DFT results

β-tellurium trioxide / SG4 / elastic constant C44: 164.9 GPa / Poisson's ratio (Hill average): 0.113 / longitudinal speed of sound in a polycrystal: 6.104 km/s / transverse speed of sound in a polycrystal: 4.032 km/s / elastic Debye temperature: 578.8 K
ordered SnTe₀.₂₅S₁.₇₅ (space group P3m1) / MACE-MPA-0+D3(BJ) (machine-learned potential) / elastic constant C44: 12.31 GPa / Poisson's ratio (Hill average): 0.245
SrPdTe (strontium palladium telluride) (space group I4₁md) / PET-OMat-S (machine-learned potential) / elastic constant C44: 13.26 GPa / Poisson's ratio (Hill average): 0.341 / longitudinal speed of sound in a polycrystal: 3.389 km/s / transverse speed of sound in a polycrystal: 1.663 km/s / elastic Debye temperature: 183.8 K
PbCa₃O₄ (lead calcium oxide) (space group Pm3̄m) / PBEsol+D3 / elastic constant C44: 58.20 GPa / Poisson's ratio (Hill average): 0.255 / longitudinal speed of sound in a polycrystal: 6.032 km/s / transverse speed of sound in a polycrystal: 3.461 km/s / elastic Debye temperature: 468.4 K